DFT results

Calculations on a stack of α-In2Se3 (fourfold side up), α-In2Se3 (fourfold side down) and α-In2Se3 (fourfold side down) (bottom to top) in AcBbA BcCaB CaAbC stacking (sites lettered from the bottom, anions in capitals) with optB86b-vdW (remark: not checked against measurements; rough, as the gap is nearly or fully closed) yield a Δz between the facing atomic planes of layers 1 and 2 (bottom layer = 1) of 3.020 Å and a Δz between the facing atomic planes of layers 2 and 3 (bottom layer = 1) of 2.910 Å. Calculations on an adlayer of iPr-dad on Co/Si-terminated CoSi2(110) (1.62 nm² cell, iPr-dad: 1,4-diisopropyl-1,4-diazabutadiene) with rev-vdW-DF2 (remark: a forced packing, past saturation) yield a work function at an adsorbate density of 3.1 nm⁻² of 3.27 eV and a Bader net charge per adsorbed species (mean) at 3.1/nm² of -1.50 e. Calculations on XeF₂ on chlorinated rutile TiO₂(110) (2.6 terminal Cl and 2.6 bridging Cl per nm²) (coverage 0.87 per nm², intact) with r²SCAN+rVV10 (remark: at best metastable, as a reacted form is lower in r2SCAN+rVV10) yield a minimum F-Ti distance between adsorbate F and surface Ti of 2.09 Å and a largest Δd(Xe-F) on adsorption of 0.114 Å. Calculations on rock-salt-structured MgO with Mg-site Be substitution (1 in 16 f.u.) ((111) film clamped to the lattice of VN, space group Cm, pseudocubic axes a ≤ b ≤ c, single domain at 0 K and fixed strain) with GGA-PBEsol (remark: the same calculation in r2SCAN+rVV10 missed its lab check; r2SCAN+rVV10 misses the rise in permittivity seen in real (Be,Mg)O films) yield an average total (electronic + ionic) dielectric constant of 9.73, a static k value in the film thickness direction of 10.5, a static k-value in the a direction of 9.66, a static dielectric constant along b of 9.66 and a static dielectric constant along c of 9.86.